[rev-vdW-DF2] Mo(111) with adsorbed BH2OC(CH3)(CHC(CH3)(O)): shortest bond from adsorbate B to surface Mo = 2.36 Å, shortest bond from adsorbate H to surface Mo = 1.86 Å, shortest bond from adsorbate O to surface Mo = 2.01 Å, shortest bond from adsorbate C to surface Mo = 2.29 Å, longest B-H bond length within the adsorbate = 1.44 Å, B-O bond length within the adsorbate = 1.48 Å